[TASK] vacant N site near the boundary between Al2O3 and Al0.25Ga0.75N(0001), 1.5 Å from interface 1 toward the Al0.25Ga0.75N bulk, Ga-polar Al0.25Ga0.75N(0001) in contact with Al2O3, site with 1 Al, 3 Ga nearest neighbours (remark: one site in one model; one charge is only metastable; the same calculation in HSE06 missed its lab check): thermodynamic charge transition level ε(-1/-2) referenced to the Al0.25Ga0.75N valence band maximum = 4.01 eV, thermodynamic charge transition level ε(-2/-3) referenced to the Al0.25Ga0.75N valence band maximum = 3.98 eV
[r2SCAN] Si dangling bond back-bonded to three N atoms near the interface of Si3N4 on the polar faces of Al0.25Ga0.75N, 1.0 Å inside the a-Si3N4 layer, measured from interface 2 with the N-face (000-1) of Al0.25Ga0.75N (remark: one site in one model; the same calculation in HSE06 missed its lab check): thermodynamic charge transition level ε(+1/0) referenced to the Al0.25Ga0.75N valence band maximum = 2.54 eV